DFT results

Compound  Symmetry  System  Functional  Density of states within about 0.2 eV of the Fermi energy [states/eV per atom]  Spin polarization around the Fermi energy [%]  Largest local spin magnetic moment μ_spin [Bohr magnetons]
WCo2  Fd-3m, cubic  cell parameters taken from TaCo2  DFT (PBEsol)  1.696  -17.18  0.425